Computed values

Within RPBE, a single Cu adatom on W(110) with Si in a quarter of its top layer (remark: the same calculation in r2SCAN+rVV10 missed its lab check on metal adatoms; the added element's arrangement is assumed) is found to have an adsorption energy relative to the free atom (negative = bound) of -2.996 eV.

Within RPBE, a single Bi adatom on the Mo(110) surface (remark: the same calculation in r2SCAN+rVV10 missed its lab check on metal adatoms) is found to have an adsorption energy relative to the free atom (negative = bound) of -3.745 eV.